{"compound": "AgInSiSe4", "space_group": "I-4", "system": "Al on Si's site", "method": "r2SCAN, against HSE06's band edges", "acceptor ionisation energy (EA − EV) [eV]": 0.44, "deepest defect transition level, from the nearer of the VBM and CBM [eV]": 0.44, "peak emission energy Eem of the defect [eV]": 1.61, "classical capture barrier height in the configuration coordinate diagram [eV]": 2.81}
{"compound": "barium yttrium fluoride Ba₇YF₁₇", "space_group": "F4̄3m", "system": "(111) slab, another cut", "method": "DFT (r2SCAN)", "specific surface energy [J/m²]": 0.39}
{"compound": "NdCuO3", "space_group": "Pbcm", "method": "hybrid DFT (HSE06)", "remark": "4f levels left out", "calculated minimum direct band gap [eV]": 2.74}
{"compound": "Hf24In7Ga8B24", "space_group": "P-62m", "method": "DFT (r2SCAN)", "D_calc [g/cm3]": 10.67, "energy relative to competing phases [meV per atom]": 59, "cohesive energy per atom [eV/atom]": 6.16, "DOS at EF [per eV per atom]": 0.25}
{"compound": "Nb-Re-Ru-Au compound Nb₂ReRuAu₂", "space_group": "P4mm", "method": "DFT (r2SCAN)", "calculated band-gap energy [eV]": 0.00}
{"compound": "FeSbO4", "space_group": "P2/c", "system": "(11-1) surface, slab: large", "method": "the study of adsorption in HSE06+D4 (starting from r2SCAN's structures)", "OH adsorption energy (HSE06+D4) [eV]": 1.39}
{"compound": "Ir9HgSn8Sb2", "space_group": "P-3m1", "method": "DFT (r2SCAN)", "D_calc [g/cm3]": 12.79, "energy relative to competing phases [meV per atom]": 80, "cohesive energy per atom [eV/atom]": 4.97, "DOS at EF [per eV per atom]": 0.47}
{"compound": "lithium magnesium tungsten nitride Li₂Mg₃W₅N₁₀", "space_group": "Cmcm", "method": "DFT (r2SCAN)", "shear modulus [GPa]": 180, "elastic modulus [GPa]": 435}